crystal & symmetry & case & theory & result \\
\hline
CdHgS2 & P-4m2 & at 4 GPa & CHGNet 0.3.0 (machine-learned potential) & volume 25.0 Å³/atom \\
Ag2 Br6 Th1 & P$\bar{3}$1m & - & r2SCAN+D3(BJ) & min. optical phonon freq. at Γ (imag. as negative) 24.54 1/cm \\
tetragonal barium peroxide & - & - & HSE & calculated lowest direct bandgap 3.850 eV \\
AgInSnTe2Se2 & P1 & - & GGA-PBEsol & bulk modulus B$_0$ 28 GPa \\